Computed values

When Mo3Co (space group Immm, #71) (-0.5% uniaxial strain parallel to [001]) is calculated with r2SCAN, the net moment is 0.53 μB per atom.